Crystal; Method; Remark; Thermochemical threshold energy at 0 K [eV]
gas-phase electron-impact dissociative ionization ZrF(OH) + e⁻ → F⁺ + Zr(OH) + 2e⁻; CCSD(T)//ωB97X-D3(BJ); "not checked against measurements; a ground state's spin is unsure"; 23.85
electron-impact dissociative attachment of SnF4(PH3) gas forming SnF3(PH3) and F⁻; ωB97M-V//ωB97X-D3(BJ); not checked against measurements; 1.34
gas-phase ion-pair formation e⁻ + RuCpCl → RuCp⁺ + Cl⁻ + e⁻; PBE0-D3(BJ)//ωB97X-D3(BJ); not checked against measurements; 7.10
dissociative attachment process e + SnOCl2 → Cl + SnOCl⁻ in the gas phase; r²SCAN-D4//ωB97X-D3(BJ); not checked against measurements; -0.31